DFT results

ScGeSbTe4, nanosheet / DFT (PBEsol) (remark: doubtful) / electron affinity χ 4.43 eV
SnO, nanosheet, uniaxially strained by +0.5% along a shortest lattice vector / WC / electron affinity χ 2.30 eV
NiPtO4, nanosheet / DFT (PBEsol) / electron affinity χ 6.68 eV
BiSbSe2Te, nanosheet, isotropic in-plane strain of +2% / r2SCAN meta-GGA / electron affinity χ 4.99 eV
CdMgBr4, nanosheet / DFT (PBE) / electron affinity χ 3.85 eV
TlGaTe2, nanosheet / PBEsol+D3(BJ) (remark: doubtful) / electron affinity χ 3.58 eV
HfTiS2Se2, nanosheet / r2SCAN meta-GGA / electron affinity χ 5.45 eV
InGaSe2, nanosheet / r2SCAN meta-GGA (remark: doubtful) / electron affinity χ 4.29 eV
ScCl3, sheet / r2SCAN meta-GGA / electron affinity χ 4.18 eV
Bi2InSbSe6, nanosheet / r2SCAN meta-GGA (remark: doubtful) / electron affinity χ 4.73 eV
WMoSe4, nanosheet, isotropic in-plane strain of -2.4% / DFT (PBE) / electron affinity χ 3.64 eV
Pb2SSe, nanosheet / HSE06@PBE (remark: doubtful: the k-points may have missed a band edge, or a crossing of bands) / electron affinity χ 3.29 eV
GeBi2Te4, nanosheet, uniaxially strained by -1% along a shortest lattice vector / HSE06 hybrid DFT / electron affinity χ 4.01 eV
HfNI, nanosheet, isotropic in-plane strain of -2% / DFT (PBEsol) / electron affinity χ 3.91 eV
CdPb3O4, nanosheet / DFT (PBEsol) (remark: doubtful) / electron affinity χ 2.43 eV
In2TeSe, nanosheet / DFT (PBEsol) (remark: doubtful) / electron affinity χ 4.15 eV
GeBiSbTe4, nanosheet / DFT (PBE) / electron affinity χ 4.22 eV
PbO, sheet / DFT (PBE) / electron affinity χ 2.04 eV
GeSb2Te4, nanosheet / r2SCAN meta-GGA / electron affinity χ 4.06 eV
InSbS3, nanosheet, using the InSbSe3 cell parameters / DFT (PBEsol) (remark: doubtful) / electron affinity χ 5.22 eV
MoSeTe, nanosheet, +3% uniaxial strain along the shortest lattice vector, other dimensions fixed / DFT (PBE) (remark: doubtful) / electron affinity χ 3.71 eV
NiBr2, sheet, -2% uniaxial strain in its plane, at right angles to a shortest lattice vector / DFT (PBE) / electron affinity χ 4.92 eV
Ge3S2Se4, nanosheet, using the Sn3S2Se4 cell parameters / r2SCAN meta-GGA (remark: doubtful) / electron affinity χ 6.10 eV
WTe2, nanosheet, uniaxial strain of +1.6% in the sheet plane, transverse to the shortest primitive vector / DFT (PBEsol) / electron affinity χ 3.64 eV